{"formula": "the second transition state in the aqueous cleavage of the Si-N bond of Si(NH2)2F-NHSiH3 (a cluster model of silicon nitride) by H3PO4", "case": "no further explicit waters, etchant at 1 mol/L, associative path; at this point: H transfer", "xc": "ωB97M-V/SMD//B3LYP-D4", "Si-N Wiberg bond order (bond to the leaving group)": 0.61, "q_IAO(central Si) [e]": 1.81, "partial charge on the leaving nitrogen from intrinsic atomic orbital analysis [e]": -1.07}
{"formula": "a-Al₂O₃ (7.2 OH/nm²)", "case": "bis(ethylbenzene)molybdenum adsorbed on a full inhibitor layer of (dimethylamino)trimethylsilane (bound by SiMe3(NMe2) + H* → SiC3H9* + C2H7N; 2.7 per nm²), less one molecule per cell,, surface cell area 1.11 nm², p = 10 Pa", "xc": "transition-state theory on optB88-vdW//r2SCAN+rVV10", "remark": "not checked against measurements; crowded by its periodic images; one patch of a glass that a learned potential made; the slab has a lower form; with estimated vibrations", "common logarithm of the fraction of sites occupied by the intact molecule at equilibrium at 250 °C, disregarding reactions": -3.0}
{"formula": "bare Mo(110)", "case": "reaction MoO2Cl2 → MoO2Cl* + Cl* at a full inhibitor layer of 3-hexyne (bound by hexyne → C6H9* + ½ H2; 3.3 per nm²), less one molecule per cell,, 1.54 nm² cell", "xc": "optB88-vdW//r2SCAN+rVV10", "remark": "not checked against measurements; other bonds change too", "reaction energy with the products still adsorbed, referenced to the separated reactants [eV]": -4.07}
{"formula": "Si–Ge bond cleavage in Si(GeH₃)₃-GeH₃ (a cluster model of SiGe) by F⁻ in aqueous solution", "case": "associative pathway, 3 additional explicit waters, etchant concentration 1 mol/L", "xc": "ωB97M-V/SMD//B3LYP-D4", "remark": "this method missed its lab check; ωB97M-V's barriers for Ge and SiGe are far above those from measured etch rates", "gas-phase electronic contribution to ΔG‡ at 25 °C [kJ mol⁻¹]": -26.6, "implicit solvation contribution to the free energy barrier at 25 °C [kJ mol⁻¹]": 83.9, "contribution of the zero-point energy change to the free energy of activation at 25 °C [kJ mol⁻¹]": -9.7, "thermal enthalpy correction to ΔG‡ (excluding ZPE) at 25 °C [kJ mol⁻¹]": 0.2, "entropy correction (-TΔS) to the Gibbs activation energy at 25 °C [kJ mol⁻¹]": 56.8}
{"formula": "a-HfO₂ (6.7 OH/nm²)", "case": "Br atom (no bond to the surface; accepting 5 H bonds from O) of reacted HBr (split into Br (with no bond to the surface) and H (on O)), adsorption density 0.84 nm⁻²", "xc": "PBEsol ΔSCF on r2SCAN+rVV10 geometries", "remark": "its lab check passed, but had no case like this; one small patch, and a learned potential made the glass; other products may be lower", "EB(Br 3d5/2) (adsorbate-free surface E_vac = 0, calibrated to one experimental line) [eV]": 72.73}
{"formula": "single Sn atom on Se-deficient freestanding monolayer 1T-PtSe₂, with a closest pair of Se atoms removed from the top and bottom surfaces", "xc": "rev-vdW-DF2 on r2SCAN+rVV10 geometries", "remark": "not checked against measurements; leaving the opening costs more", "trans-sheet penetration energy barrier measured from the as-landed position [eV]": 1.41}
{"formula": "gaseous W(N2)", "case": "name: (dinitrogen)tungsten", "xc": "ωB97M-V//ωB97X-D3(BJ)", "remark": "a ground state's spin is unsure", "W 6s contribution to the orbital from which the electron is removed in vertical ionisation [%]": 88, "W 5d contribution to the orbital from which the electron is removed in vertical ionisation [%]": 6, "portion of the vertically ionised orbital falling outside the shells occupied in the free atoms [%]": 5, "RMS radius of the orbital vacated by vertical ionization [Å]": 1.9}
{"formula": "P63mc GaN containing 1.2×10²¹ cm⁻³ of Cd_Ga substitutional defects (2.78% of Ga sites)", "case": "ordered neutral dopants, r2SCAN lattice parameters of the pristine host, site symmetry 3m", "xc": "r²SCAN", "remark": "not checked against measurements", "mean bond distance between the cadmium atom and its first neighbours [Å]": 2.159, "shortest distance from Cd to an atom in its first coordination shell [Å]": 2.149, "largest distance from Cd to a nearest neighbor [Å]": 2.163, "Cd off-centering distance [Å]": 0.03, "total magnetic moment per dopant [μB]": 0.87, "average bond length of the replaced host atom before doping [Å]": 1.948}
{"formula": "amorphous InGaZnO₄ with a low mass density of 4.75 g cm⁻³", "case": "O atom (neighbours Zn at 1.86 Å (which has 3 O), Zn at 1.95 Å (4 O), In at 2.05 Å (5 O); 2.68 Å from the defect) at interstitial H (charge 0; as H on metal; nearest metals Zn at 1.6 Å, In at 2.1 Å, Zn at 3.2 Å, In at 3.5 Å and Ga at 3.6 Å)", "xc": "LAK on r2SCAN geometries", "remark": "a learned potential made the glass; the structure isn't a minimum in HSE06; this form is never the stable one in HSE06", "¹⁷O a_iso [MHz]": -29.1, "principal ¹⁷O hyperfine coupling constant of smallest magnitude [MHz]": -4.8, "intermediate-magnitude principal value of the ¹⁷O hyperfine tensor [MHz]": -5.6, "principal ¹⁷O hyperfine coupling constant of largest magnitude [MHz]": -76.9}
{"formula": "MoOCl* dissociation to MoCl* + O* over the hexagonal MoSi₂(101̄1) surface with Si termination", "xc": "rev-vdW-DF2", "remark": "this method missed its lab check", "activation energy from the adsorbed reactant [eV]": 0.37}
{"formula": "gas-phase dissociative electron attachment e⁻ + OEt → C2H5 + O⁻", "case": "parent molecule: ethoxyl radical", "xc": "r2SCAN-D4//ωB97X-D3(BJ)", "remark": "not checked against measurements; a structure keeps a stray imaginary mode", "reaction threshold energy from thermochemistry at 0 K [eV]": 2.49}
{"formula": "gas-phase negative ion formation via e⁻ + BiCl₃ → BiCl₂⁻ + Cl", "xc": "B2GP-PLYP-D3(BJ)//ωB97X-D3(BJ)", "remark": "not checked against measurements", "reaction threshold energy from thermochemistry at 0 K [eV]": 0.66}